With PBEsol, we obtain for antiperovskite Cr3GaN a heat of formation of -0.37 eV per atom.
Calculations on InAlN2 (P3m1) with SevenNet-l3i5 (machine-learned potential) yield a heat of formation of -0.57 eV per atom.